{"compound": "orthorhombic CoWP", "space_group": "Pnma", "system": "+3% shear strain between [100] and [010]", "method": "r²SCAN+rVV10", "remark": "doubtful: the average over energy may be far from the value at the Fermi level itself, and can even change the other way", "DOS near E_F (about ±0.4 eV) [states/eV per atom]": 0.587}
{"compound": "trigonal Sn2SSe2Te", "space_group": "P-3m1", "system": "on the lattice of Mo2SSe2Te", "method": "PBEsol", "DOS near E_F (about ±0.4 eV) [states/eV per atom]": 0.511}
{"compound": "CrZr4NbN6", "space_group": "P-3m1", "system": "on the lattice of CrTi4NbN6", "method": "LDA", "DOS near E_F (about ±0.4 eV) [states/eV per atom]": 0.315, "spin polarisation of the electronic states near the Fermi level [%]": 3.01, "largest atomic spin magnetic moment [μB]": 1.581}
{"compound": "monoclinic VTaNbC3", "space_group": "Cm", "method": "PBEsol", "DOS near E_F (about ±0.4 eV) [states/eV per atom]": 0.421, "energy difference ΔE with respect to the C2/m arrangement having 67% dissimilar-atom pairs [meV/atom]": 0.752}
{"compound": "trigonal TaFeAl10", "space_group": "P312", "method": "PBE", "DOS near E_F (about ±0.4 eV) [states/eV per atom]": 0.294}
{"compound": "monoclinic ZrMoN2", "space_group": "C2/m", "system": "-0.8% biaxial strain in the (001) plane", "method": "LDA", "remark": "doubtful: the average over energy may be far from the value at the Fermi level itself, and can even change the other way", "DOS near E_F (about ±0.4 eV) [states/eV per atom]": 0.395}
{"compound": "trigonal HfTaAl2", "space_group": "P3m1", "method": "LDA", "DOS near E_F (about ±0.4 eV) [states/eV per atom]": 0.812}
{"compound": "orthorhombic Zr2TaCo2Si3", "space_group": "Cmc21", "method": "PW91", "DOS near E_F (about ±0.4 eV) [states/eV per atom]": 0.648}
{"compound": "orthorhombic IrV2NbO8", "space_group": "Cmmm", "method": "revPBE", "DOS near E_F (about ±0.4 eV) [states/eV per atom]": 0.294, "spin polarisation of the electronic states near the Fermi level [%]": 54.54, "largest atomic spin magnetic moment [μB]": 0.821}
{"compound": "orthorhombic ZrTiGe2", "space_group": "Pmmn", "method": "PW91", "DOS near E_F (about ±0.4 eV) [states/eV per atom]": 0.492}
{"compound": "TaPt3S2Se6", "space_group": "Pm", "system": "+2% biaxial strain in the (010) plane", "method": "LDA", "DOS near E_F (about ±0.4 eV) [states/eV per atom]": 0.256}
{"compound": "Ti3Ta3C4N2", "space_group": "P4mm", "system": "+2.4% shear strain between [110] and [001]", "method": "optB88-vdW", "DOS near E_F (about ±0.4 eV) [states/eV per atom]": 0.364}
{"compound": "monoclinic WTiNb2O8", "space_group": "Pm", "method": "PBEsol", "DOS near E_F (about ±0.4 eV) [states/eV per atom]": 0.472}
{"compound": "trigonal Fe8CuNi3", "space_group": "P-3m1", "method": "PBEsol", "DOS near E_F (about ±0.4 eV) [states/eV per atom]": 1.143, "spin polarisation of the electronic states near the Fermi level [%]": -29.12, "largest atomic spin magnetic moment [μB]": 2.429}
{"compound": "tetragonal Tl6Sb5Bi", "space_group": "P-4m2", "system": "-1% uniaxial strain along [100]", "method": "PBE", "DOS near E_F (about ±0.4 eV) [states/eV per atom]": 0.223, "strain energy E_s [meV/atom]": 0.364, "stress along the uniaxial loading direction (positive for tension) [GPa]": -0.291}
{"compound": "orthorhombic Fe3CoPt3Ni5", "space_group": "Pmm2", "method": "r²SCAN", "DOS near E_F (about ±0.4 eV) [states/eV per atom]": 0.578, "spin polarisation of the electronic states near the Fermi level [%]": -50.54, "largest atomic spin magnetic moment [μB]": 3.256}
{"compound": "orthorhombic NbMo3S8", "space_group": "Imm2", "system": "-2.4% uniaxial strain along [100], other dimensions held", "method": "PBE+D3(BJ)", "remark": "doubtful", "DOS near E_F (about ±0.4 eV) [states/eV per atom]": 0.245}
{"compound": "trigonal Hg2Mn4Se5Te", "space_group": "P3m1", "method": "PBEsol", "DOS near E_F (about ±0.4 eV) [states/eV per atom]": 0.325, "spin polarisation of the electronic states near the Fermi level [%]": -66.76, "largest atomic spin magnetic moment [μB]": 4.346}
{"compound": "NaLiTi4O6", "space_group": "P-3m1", "method": "LDA", "DOS near E_F (about ±0.4 eV) [states/eV per atom]": 0.342}
{"compound": "trigonal Ta2NbC3", "space_group": "P3m1", "system": "on the lattice of Ta2NbN3", "method": "r²SCAN", "DOS near E_F (about ±0.4 eV) [states/eV per atom]": 0.629}
{"compound": "trigonal Ti5NbN6", "space_group": "P-3m1", "system": "+2.25% uniaxial strain along [1-100]", "method": "rev-vdW-DF2", "DOS near E_F (about ±0.4 eV) [states/eV per atom]": 0.449}
{"compound": "monoclinic CoPtNi2Si4", "space_group": "P21/m", "system": "+0.8% biaxial strain in the (001) plane", "method": "LDA (VWN)", "DOS near E_F (about ±0.4 eV) [states/eV per atom]": 0.308}
{"compound": "rhombohedral Ru2CoNiSi8", "space_group": "R3m", "method": "r²SCAN", "DOS near E_F (about ±0.4 eV) [states/eV per atom]": 0.333}
{"compound": "Ca3Au8", "space_group": "Im-3m", "method": "PBEsol", "DOS near E_F (about ±0.4 eV) [states/eV per atom]": 0.412}